First-principles data

4H-silicon carbide, initial space group P63mc / PET-OMAD-S (machine-learned potential) / energy per atom referenced to the R3m structure: 0.15 meV/atom